[RPBE] NbPd6Au5 in Cmmm, (010) surface: work function = 4.75 eV
[r2SCAN] trigonal Hf3Se2 in P-3m1, trigonal (remark: the magnetic order is undecided): highest magnetic moment on any atom = 0.11 Bohr magnetons, saturation magnetic polarisation J_s = 0.06 T, Fermi-level spin polarization magnitude = 17 %
[r2SCAN] CdTi(BO3)2 in R-3: mass per unit volume = 4.57 g/cm^3, decomposition energy (negative if stable) = -3 meV/atom, cohesive energy = 6.10 eV per atom
[r2SCAN] (1 1 1)-oriented cubic HoPt7 surface in Fm-3m, cubic: surface energy per unit area = 1.54 J/m²